DFT results

Calculations on Cu substituting for Si (site 2 of 3) in HP2-SiS2 (space group P21/c) (1 in 12) with HSE06 (remark: doubtful: the moment doesn't fit the electron count, so bands are partly filled on this k-mesh) yield a calculated largest energy gap near the Fermi level of 2.426 eV, a calculated energy gap between occupied and unoccupied states of 0.000 eV, a total spin magnetic moment of the cell of 0.500 μB and a largest local spin magnetic moment μ$_{spin}$ of 0.125 μB. With PBEsol, we obtain for PbSiC$_{2}$ (space group Amm2, no. 38) a volume per atom of 15.3 Å^3/atom. Calculations on Bi substituting for Mn (Bi$_{Mn}$) in L12 MnPt$_{3}$ (substituted fraction x = 1/8) with HSE06 yield a spin polarization near E$_{F}$ of 9.68 %, a total spin magnetic moment of the cell of 37.45 μB and a largest local spin magnetic moment μ$_{spin}$ of 4.366 μB. With r2SCAN, we obtain for Sc$_{3}$NiGa$_{3}$Ge$_{2}$ (space group P31m, no. 157) a length of lattice vector a of 6.652 Å and a c lattice constant of 3.939 Å. With HSE06, we obtain for a (100) film of Rh6CoPt2 (about 11 Å thick (on the ordered crystal's own axes)) a calculated electronic band gap of 0.00 eV. With PET-OMat-S+D3(BJ) (machine-learned potential), we obtain for InGa2S2Se (space group Cm) a Voigt–Reuss–Hill shear modulus of 13.55 GPa, a VRH-averaged elastic modulus E of 34.46 GPa, a frequency of the highest optical mode at Γ in the computed cell of 328.8 cm^-1 and a Poisson's ratio (Voigt–Reuss–Hill average) of 0.271. Calculations on Cu substituting for Ag (Cu$_{Ag}$) in YAgS$_{2}$ (space group P2/m, no. 10) (substituted fraction x = 1/8) with r2SCAN (remark: doubtful: it includes the strain energy of another functional's geometry) yield a ΔE$_{sub}$ of 0.02 eV. With PBEsol, we obtain for Ga3Bi (space group P4mm) (remark: doubtful) a density of electronic states g(E) within roughly 0.4 eV on either side of the Fermi level of 0.454 states/eV per atom. With rSCAN, we obtain for a neutral missing Pd atom (v$_{Pd}$) in La$_{2}$Pt$_{3}$PdSn$_{2}$ (space group P3m1, no. 156) (32-atom host supercell, chemical potentials taken from the elemental phases) (remark: doubtful: it includes the strain energy of another functional's geometry) a formation energy E$_{f}$ of 0.88 eV. With PBEsol, we obtain for PtAlIn$_{3}$Ga (space group I2$_{1}$2$_{1}$2$_{1}$, no. 24) a bulk modulus of 74 GPa. With WC, we obtain for a neutral In vacancy in In2Ga3AlAs6 (space group P2) (24-atom cell, from the pure elements) (remark: doubtful: it includes the strain energy of another functional's geometry) a formation energy E$_{f}$ of 3.08 eV. Calculations on ordered TiPtS$_{3}$Te$_{0.5}$Se$_{0.5}$ (space group P1, no. 1) with r2SCAN+D3(BJ)-ATM yield a harmonic mean of the directional hole effective masses of 0.676 mₑ.